[DFT (PBE)] LaNbO4 (I4_1/a): unit-cell edge length a = 5.435 angstrom, cell length c = 11.74 angstrom, mass per unit volume = 5.665 g/cc, mean NN distance = 1.983 angstrom, shortest nearest-neighbor distance = 1.875 angstrom [lab value: LaNbO4 (monoclinic, C2/c): density 5.906 g/cm³ (powder, X-ray density, XRD unit cell)]
[optB86b-vdW] TaWS4 (P-6m2), La_Ta, site fraction 1/4 (remark: doubtful: it includes the strain energy of another functional's geometry): energy of substitution = 2.11 eV